atomic Cl adsorbed on Ru/Si-terminated CsCl-type RuSi(110) precovered with 14.4 Si per nm², 0.97 nm² surface supercell; RPBE//rev-vdW-DF2 (remark: the same calculation in rev-vdW-DF2 missed its lab check on clean surfaces; the surface itself rearranges); adsorption energy (negative if bound): -3.16 eV; change in adsorption energy from the clean surface (positive if weaker): -0.64 eV
CoCp(CO)2 adsorbed on 4H-SiC(0001), with one H on each top Si atom, coverage 1.02 per nm², intact; r2SCAN+rVV10 (remark: not checked against measurements); adsorption energy (negative if bound): -0.41 eV
Al(C2H5)3 adsorbed on Al-terminated D023-ZrAl3(110); r2SCAN+rVV10//rev-vdW-DF2 (remark: the same calculation in rev-vdW-DF2 missed its lab check; some starts fell apart, so it may be short-lived); adsorption energy (negative if bound): -1.54 eV; formation energy (against Al(s), CH4(g) and H2(g)): 3.34 eV
SiH3CH3 adsorbed on Si-terminated C54-TiSi2(111) precovered with 10.3 Cl per nm², 1.36 nm² cell; rev-vdW-DF2 (remark: this method missed its lab check on clean surfaces; the surface itself rearranges; the layer rearranges into a lower form than its reference; may include a further rebuilding of the surface); adsorption energy (negative if bound): -0.25 eV
Rh(acac)(cod) adsorbed on Rh(211), acac: acetylacetonate, cod: 1,5-cyclooctadiene; rev-vdW-DF2 (remark: this method missed its lab check); adsorption energy (negative if bound): -3.51 eV
Ir(CH2CHCH2)(CO)3 on Ir(111) with 5.6 preadsorbed CO per nm², 1.61 nm² surface supercell; RPBE//rev-vdW-DF2 (remark: the same calculation in rev-vdW-DF2 missed its lab check on clean surfaces; a bond is so stretched that an adsorbate may be little more than its pieces; a ligand is bound by another atom than usual; an adsorbed state may be short-lived); adsorption energy (negative if bound): -0.48 eV
TaCl5/GaN(0001) with NH2 and NH3 on the top-layer Ga atoms in a 3:1 ratio, intact molecule, surface coverage 0.95 nm^-2; HSE06-D3//r2SCAN+rVV10 (remark: not checked against measurements; the slab has an unscreened polarization field); adsorption energy (negative if bound): -0.82 eV
MoH2Cp2 adsorbed on Mo(321) precovered with 10.8 O per nm², 1.67 nm² cell; RPBE//rev-vdW-DF2 (remark: the same calculation in rev-vdW-DF2 missed its lab check on clean surfaces; an adsorbate's ring lies on the surface, and has nearly left its metal; an adsorbed state may be short-lived; it may split as it lands); adsorption energy (negative if bound): 1.12 eV; change in adsorption energy from the clean surface (positive if weaker): 3.33 eV
HBr adsorbate on an InP(100)-(2×2) slab ending in P dimers that each hold one H atom, intact molecule, surface coverage 0.72 nm^-2; r2SCAN+rVV10 (remark: not checked against measurements; at best metastable, as a reacted form is lower in r2SCAN+rVV10); adsorption energy (negative if bound): -0.48 eV
BHF2(ads) on Pt(111); optB88-vdW//rev-vdW-DF2 (remark: the same calculation in rev-vdW-DF2 missed its lab check; some starts fell apart, so it may be short-lived); adsorption energy (negative if bound): -0.14 eV; formation energy (against HF(g), BH3(g) and H2(g)): -3.15 eV
Si3H8 adsorbed on Si-terminated NiSi2(111) precovered with 8.7 Cl per nm², 1.15 nm² cell; r2SCAN+rVV10//rev-vdW-DF2 (remark: the same calculation in rev-vdW-DF2 missed its lab check on clean surfaces; the surface itself rearranges); adsorption energy (negative if bound): -0.37 eV; change in adsorption energy from the clean surface (positive if weaker): 0.14 eV
Mo(PF3)6 adsorbed on Si-terminated tetragonal MoSi2(112) precovered with 2.4 H per nm², 1.65 nm² cell; rev-vdW-DF2 (remark: this method missed its lab check on clean surfaces); adsorption energy (negative if bound): -0.55 eV; change in adsorption energy from the clean surface (positive if weaker): -0.03 eV